First-principles data

We ran DFT-r2SCAN on an O atom (bonded to 2 In, 1 Ga and 1 Zn; to 3 In and 1 Zn without the defect; 3.08 Å from the defect) at interstitial H (charge -1; as a hydroxyl; nearest metals Zn at 2.4 Å, Ga at 2.7 Å, In at 2.8 Å, In at 2.9 Å and Zn at 3.3 Å) in InGaZnO4 in the amorphous state (remark: such values missed their lab check; a learned potential made the glass; metals trap two of the electrons, and in HSE06 such forms are almost never as stable as charge +1; includes a lasting rearrangement of the glass) and found that its quadrupole coupling C_Q of ¹⁷O is 4.46 MHz and its field-gradient asymmetry η is 0.16.